Simulation summary

DFT (LDA) gives Bi substituting for W in 2H-tungsten diselenide (sublattice concentration 1/8) a theoretical highest occupied to lowest unoccupied eigenvalue gap of 0.000 eV.
DFT-PBEsol gives S substituting for C in trigonal CHf2N2Zr (P3m1, trigonal) (sublattice concentration 1/4) a substitution energy of 0.48 eV.
DFT-PBEsol predicts that the tetragonal As2BaCo2(101) surface (I4/mmm, tetragonal) (7.3 Å thick layer) has a surface energy γ of 1.05 J/m2.
DFT-PBEsol gives the orthorhombic B4Fe2Mo(001) surface (Immm, orthorhombic) (12.5 Å thick layer) a magnetic moment per atom of 0.31 μ_B/atom.